DFT results

Compound, Symmetry, Theory, Elastic Debye temperature [K]
monoclinic Sc3HfO, Cm, MACE-MPA-0 (machine-learned potential), 366.8
rhombohedral CsRbScAgF6, R3, r2SCAN, 236.5
tetragonal VIr2Zn, P4/mmm, PBEsol, 364.3
tetragonal RbKH2I4, I422, AM05, 102.1